1. YGeTaO6 [P312], biaxially strained by -2% in the (0001) plane: PBEsol photon energy at which the absorption coefficient reaches 10 μm⁻¹ 4.328 eV, 589 nm reflectivity 14.67 %, RI at 589 nm 2.241, absorption index k at 589 nm 0.000, RI at 193 nm 2.103, absorption index k at 193 nm 0.770